Within ωB97X-D3(BJ), gaseous Bi(OMe)⁺ (doublet, cation of: methoxobismuth) is found to have a r(Bi-O) of 1.958 Å.

Within ωB97X-D3(BJ), gaseous Bi(OH)⁻ (doublet, anion of: hydroxobismuth) is found to have a r(Bi-O) of 2.164 Å.

Within ωB97X-D3(BJ), gaseous BiOCl⁺ (doublet, cation of: chlorooxobismuth) is found to have a r(Bi-O) of 2.013 Å, a r(Bi-Cl) of 2.319 Å and a Cl–Bi–O valence angle of 92 degrees.

gaseous BiOCl⁻ (doublet, anion of: chlorooxobismuth) was studied in ωB97X-D3(BJ), where its r(Bi-O) equals 1.929 Å, its r(Bi-Cl) equals 2.598 Å and its Cl–Bi–O valence angle equals 104 degrees.

Within ωB97X-D3(BJ), gaseous Bi(OtBu)⁻ (doublet, anion of: (tert-butoxo)bismuth) is found to have a r(Bi-O) of 2.164 Å.